DFT results

Within PBEsol on r²SCAN geometries, Li substituting for Mo at the unstable stacking fault for 1/2[11-1] slip on (112) in cubic Mo (space group Im-3m, #229) (remark: not checked against measurements) is found to have a segregation energy at the site closest to the fault plane (negative = bound) of -0.459 eV.
initially bare InP(110), after adsorbing 2.0 HF per nm² (1.47 nm² cell) was studied in r²SCAN+rVV10 (remark: a rebuilt layer, which a real surface needn't reach), where its mean net atomic charge (Bader) of added H with 1 P neighbors equals -0.49 e and its mean bonded H-P interatomic distance, added H attached to 1 P equals 1.417 angstrom.
the gas-phase dissociative electron attachment e⁻ + SiMe3(NiPr2) → SiMe2(NiPr2)⁻ + CH3 was studied in ωB97M-V//ωB97X-D3(BJ) (remark: not checked against measurements), where its thermodynamic threshold (T = 0 K) equals 2.93 eV.
The reaction Si-O + H2O → Si-OH + H-O of one molecule with one Si-O bond in amorphous-phase Al2SiO5 (at one 1.61 Å bond picked for a low transition state, with the attacked Si bonded to 4 O, and the leaving O to 1 Si and 1 Al at an angle of 122° to the bond, with the molecule beside it, before it reacts) was studied in r²SCAN+rVV10 (remark: a learned potential made the glass; other bonds change too), where its Bader atomic charge Q of the attacked silicon centre equals 3.23 e, its AIM charge on the departing oxygen atom equals -1.62 e, its Bader charge on the O atom of the molecule equals -1.39 e and its q_Bader(transferred H) equals 0.68 e.
the gas-phase reaction Cu(hfac)(NH3) → Cu(hfac) + NH3 (hfac: hexafluoroacetylacetonato) was studied in a collision-limit estimate on ωB97M(2)//PBE0-D3(BJ) (remark: not checked against measurements), where its log10 of an upper bound on the high-pressure rate constant in s⁻¹ at 200 °C equals 0.8, its log10 of an upper bound on the high-pressure rate constant in s⁻¹ at 300 °C equals 3.6 and its log10 of an upper bound on the high-pressure rate constant in s⁻¹ at 400 °C equals 5.6.
Within r²SCAN+rVV10, aniline adsorbed on dried amorphous SiO2 surface exposing strained Si sites (free OH density 1.4 nm⁻²) (1.45 nm² cell) (remark: one patch of a glass that a learned potential made; the slab has a lower form) is found to have a shortest nitrogen–silicon distance, from the molecule to the surface of 1.92 angstrom, a shortest hydrogen–oxygen distance, from the molecule to the surface of 2.27 angstrom, a relative lengthening of the molecule's most elongated N-C bond upon adsorption of 5 % and a total Bader charge of the adsorbed molecule of 0.08 e.
the reaction Co(acac)3(g) + SiH3N(CH3)2(g) → CoSi(s) + 2 CH2CCHCCH(g) + HCN(g) + 6 CO(g) + 21/2 H2(g) (acac: acetylacetonate) was studied in RPBE//rev-vdW-DF2 (remark: this method missed its lab check, putting depositions too far uphill), where its reaction energy from total electronic energies equals 16.42 eV, its ΔrG at 200 °C, pi = 1 bar for every gas equals 1.60 eV, its ΔrG at 300 °C, pi = 1 bar for every gas equals -0.93 eV and its ΔrG at 400 °C, pi = 1 bar for every gas equals -3.47 eV.
Al(CH3)2BrCl(ads) on Al3Ti(110) with Al termination was studied in r²SCAN+rVV10//rev-vdW-DF2 (remark: the same calculation in rev-vdW-DF2 missed its lab check), where its E_f [Al(s)/HBr(g)/CH4(g)/HCl(g)/H2(g) references] equals -2.50 eV.
Within ωB97M-V/SMD//B3LYP-D4 with 12 explicit outer waters and a learned potential's vibrations, the aqueous conversion of [Co(OH)(H2O)5]²⁺ (octahedral, singlet) to [Co(OH)(H2O)5]²⁺ (octahedral, quintet) (remark: not checked against measurements; unsure by about 10 kJ/mol) is found to have a change in standard Gibbs free energy at 25 °C of 37.0 kJ/mol.
Within rev-vdW-DF2//r²SCAN+rVV10, the reaction OH* + imidazole → N2C3H3* + H2O on amorphous Al2O3 with 7.2 OH/nm² (1.11 nm² cell) (remark: r2SCAN+rVV10 missed its lab check on barriers; one patch of a glass that a learned potential made; other bonds change too; the slab has a lower form) is found to have an activation energy from the adsorbed state of 1.53 eV and a ΔETS (vs. separated reactants) of 0.08 eV.
the reaction Ti(CH3)Cl3(g) + 4 SiH2I2(g) → TiSi2(s) + 3/2 SiCl2(g) + 1/2 SiI2(g) + CH4(g) + 7 HI(g) was studied in optB88-vdW//rev-vdW-DF2 (remark: this method missed its lab check, putting depositions too far uphill), where its reaction energy from total electronic energies equals 6.50 eV, its ΔrG at 200 °C, pi = 1 bar for every gas equals 3.31 eV, its ΔrG at 300 °C, pi = 1 bar for every gas equals 2.70 eV and its ΔrG at 400 °C, pi = 1 bar for every gas equals 2.10 eV.
an unsupported (100) nanosheet comprising 6 cationic layers of orthorhombic Pca21-ZrO2 (polar axis c, with 2 × (O replaced by NH) on each face per 26 Å² cell) was studied in PBEsol on r²SCAN+rVV10 geometries (remark: not checked against measurements), where its specific surface energy (mean of both faces, relative to the crystal and free NH3 and H2O at 0 K) equals 2.7 J/m2, its energy above the monoclinic bulk (space group P21/c), with NH3 and H2O referenced to the free molecules at 0 K equals 772.3 meV per cation, its energy of the uncleaved crystal above the bulk monoclinic phase (space group P21/c) equals 52.3 meV per cation and its reaction energy relative to the bare film per O replaced by NH, with NH3 consumed and H2O released (negative if favorable) equals 0.990 eV.
Within PBEsol, Li2ZnSi (space group P63/mmc) (r2SCAN structure) is found to have an average carrier speed at the Fermi level of 7.99 ×10⁵ m/s.
Within ωB97X-D3(BJ), an intermediate in the addition WOF4(g) + BH3(g) → WH(BH2O)F4(g) (singlet, with both the old and the new bonds) is found to have a boron–hydrogen distance for the bond that the reaction cleaves of 1.33 angstrom, a B–H Mayer BO (bond cleaved in the reaction) of 0.52, a W-H internuclear distance for the bond formed in going from reactants to products of 1.92 angstrom, a Mayer bond order of the new W–H bond made by the reaction of 0.44, a B-O internuclear distance for the bond formed in going from reactants to products of 1.54 angstrom and a Mayer bond order of the new B–O bond made by the reaction of 0.64.
Within ωB97X-D3(BJ), the product complex of the gas-phase reaction WF6 + SiH(NH2)3 → WHF5 + SiF(NH2)3 (singlet; second reactant: a molecular model of a hydride on nitride; surface modeled: silicon nitride) is found to have a ΔS with respect to the free reactants at 298 K and 1 bar of -167.5 J/(mol K), a r_W–N (extra reactant–reactant bond) of 2.27 angstrom, a W-N Mayer bond order (extra bond between the reactants) of 0.51 and a sum of Hirshfeld charges on the atoms of the first reactant of -0.41 e.
Within ωB97X-D3(BJ), the reactant complex of the gas-phase reaction Al(CH3CH(CH3)O)(CH3)2 + SiF(OH)(OSiH3)2 → Al(OSiF(OSiH3)2)(CH3CH(CH3)O)(CH3) + CH4 (singlet; second reactant: a molecular model of a silanol beside a fluoride; surface modeled: silica) is found to have a H-C internuclear distance for the bond formed in going from reactants to products of 3.28 angstrom and a Mayer bond order of the new H–C bond made by the reaction of 0.00.
the gas-phase dissociative ionization e⁻ + Cu(NEt2) → Cu⁺ + NEt2 + 2 e⁻ was studied in r²SCAN-D4//ωB97X-D3(BJ) (remark: not checked against measurements), where its thermodynamic threshold (T = 0 K) equals 10.28 eV.
gaseous Fe(iPr-amd)⁻ (quintet, anion of: (N,N'-diisopropylacetamidinato)iron) was studied in B2GP-PLYP-D3(BJ)//ωB97X-D3(BJ) (remark: the triplet is spin-contaminated, so the true gap may differ much), where its E(triplet) − E(quintet) equals 0.41 eV.
the Si–Bi pair (neutral atoms, isolated) (lowest electronic state found, relative to the separate atoms) was studied in scalar-relativistic r²SCAN (remark: not checked against measurements; lacks spin-orbit coupling, which matters here), where its V(r = 1.6 Å) equals 10.68 eV, its V(r = 1.8 Å) equals 2.649 eV, its V(r = 2 Å) equals -0.936 eV and its V(r = 2.2 Å) equals -2.223 eV.
A surface O atom (bonded to 2 Ru, and to Mo of the adsorbate; 0.4 Å above the adsorbate-free surface's top heavy atom) beside reacted MoO2Cl2 (split into ClMoO2 (on O and Ru) and Cl (on Ru)) on Ru(0001)-p(2×2)-O (θ = 1/4, hcp sites) (coverage 0.99 per nm²) was studied in r²SCAN on r²SCAN+rVV10 geometries (remark: other products may be lower), where its Bader charge on O in the ground state equals -0.97 e and its final-state partial charge on O from Bader analysis, including the charge of the core hole equals -0.70 e.
Within LC-ωPBE-D3(BJ)/SMD//B3LYP-D4 with no outer waters, the aqueous equilibrium [WO3(OH)]⁻ + C2H5NO2 ⇌ [WO2(C2H4NO2)(OH)2]⁻ (ligand, in any protonation state: glycinate) (remark: not checked against measurements, and ωB97M-V/SMD's mean absolute error on binding constants is 8.1 log units) is found to have a logarithmic equilibrium constant log K at 25 °C of 3.5.
An In atom (bonded to 5 O at 2.07 to 2.30 Å) in a-InGaZnO4 (low density, 4.75 g/cc) (defect-free, quenched sample 5) was studied in r²SCAN (remark: such values missed their lab check, which had only other elements; a learned potential made the glass), where its ¹¹⁵In nuclear quadrupole coupling constant (C_Q) equals -209 MHz and its η (EFG) equals 0.73.
O interstitial in an Pt(111)/amorphous Al2O3/Pt(111) stack (3.9 Å inside the electrode from interface 1, 9.9×10¹³ per cm²) was studied in HSE06 (remark: one site in one model; includes a wider rearrangement of the stack; run without spin; not checked against measurements), where its E_f(EF,electrode) relative to molecular O2 equals 0.85 eV.
Si on C's site next to interstitial H in 4H-SiC (space group P63mc) (4H polytype, charge 0, spin 1/2, on the hexagonal site of C, about Cs symmetry, nucleus: Si with 3 C at 1.87 Å and 1 Si at 2.15 Å, 2.5 Å from the atom with the most spin, mean of 2 alike) was studied in HSE06 (remark: this charge is never the stable one; the isotropic part lacks core polarization), where its ²⁹Si Fermi contact term equals -29.6 MHz and its silicon-29 dipolar hyperfine coupling constant (A∥ − A_iso)/2 equals -2.84 MHz.
Within ωB97M-V/SMD//B3LYP-D4, aqueous-phase Si–O bond cleavage by H2O, aided by H3PO4, in the SiO_xN_y model cluster Si(OSiH3)2(NH2)-OSiH3 (3 further explicit waters, etchant at 1 mol/L, associative path) (remark: this method missed its lab check) is found to have a relative electronic energy of the pre-reactive complex (separated reactants set to zero) of -49.2 kJ/mol, an electronic energy of transition state 1 (silicon–oxygen bond formation) referenced to the infinitely separated reactants of -49.4 kJ/mol, a ΔE_elec of the first intermediate (adduct) vs. separated reactants of -63.8 kJ/mol, an electronic energy of the hydrogen-transfer transition state (TS2) referenced to the infinitely separated reactants of -52.7 kJ/mol, an electronic energy of the second intermediate (adduct) relative to the isolated reactants of -82.8 kJ/mol and a ΔEel(TS3, Si–O cleavage + H transfer) vs. separated reactants of -49.2 kJ/mol.
Within r²SCAN+rVV10, tetragonal (P4mm) BaTiO3(001) sandwiched between short-circuited Au(001) electrodes (17 cation planes thick, ending in BaO, fcc Au strained to fit the film, abrupt single-domain model, planes counted from the interface that the polarization points away from) (remark: not checked against measurements) is found to have a mean QTAIM charge of the cations in cation plane 7 of 1.56 e, a mean QTAIM charge of the cations in cation plane 8 of 2.30 e, a mean QTAIM charge of the cations in cation plane 9 of 1.56 e, a mean QTAIM charge of the cations in cation plane 10 of 2.30 e, a mean QTAIM charge of the cations in cation plane 11 of 1.56 e and a mean QTAIM charge of the cations in cation plane 12 of 2.30 e.
pyridine adsorbed on bare monoclinic HfO2(001) (coverage 0.95 per nm², intact) was studied in RPA+rSE@PBEsol//r²SCAN+rVV10 (remark: not checked against measurements; the surface is metastable, as it has a lower form; a bond of the surface opens), where its adsorbate binding energy Eb (more negative = stronger binding) equals -2.13 eV.
wurtzite GaN with Er on 33.3% of the cation sites (stress-free, one quasi-random Ga32Er16N48 cell, single domain) was studied in r²SCAN (remark: not checked against measurements), where its elastic tensor component C11 equals 243 GPa, its elastic tensor component C12 equals 126 GPa, its elastic tensor component C13 equals 116 GPa, its elastic tensor component C33 equals 220 GPa and its elastic tensor component C44 equals 66 GPa.
Within PBE0-D3(BJ)//ωB97X-D3(BJ), gaseous ZrCl3(OtBu) (name: (tert-butoxo)trichlorozirconium) (remark: not checked against measurements) is found to have an IP_vert of 10.45 eV, an IE_ad of 9.75 eV, an EA_v of 0.19 eV, an adiabatic electron affinity of 0.93 eV and an anion VDE of 1.85 eV.
the gas-phase reaction V(NHMe)4 → VH(NHMe)3 + HN=CH2 was studied in CCSD(T)//PBE0-D3(BJ) (remark: not checked against measurements; the saddle lies below the separated products), where its HTS − H_reactants at 298 K, single step equals 177.9 kJ/mol.
HN(CH3)2 adsorbed on Al/Sc-terminated Al3Sc(111) was studied in r²SCAN+rVV10//rev-vdW-DF2 (remark: the same calculation in rev-vdW-DF2 missed its lab check on binding energies), where its ΔG of adsorption at 200 °C and a pressure of 10 Pa, harmonic adsorbate model equals 0.04 eV, its ΔG of adsorption at 300 °C and a pressure of 10 Pa, harmonic adsorbate model equals 0.29 eV and its ΔG of adsorption at 400 °C and a pressure of 10 Pa, harmonic adsorbate model equals 0.53 eV.
Within LDA on r²SCAN+rVV10 geometries, tetragonal (P4mm) BaTiO3(001) sandwiched between short-circuited Pt(001) electrodes (17 cation planes thick, ending in BaO, fcc Pt strained to fit the film, abrupt single-domain model) (remark: not checked against measurements) is found to have an electric field across the film thickness (negative when opposing the polarisation) of 1.1 MV/cm.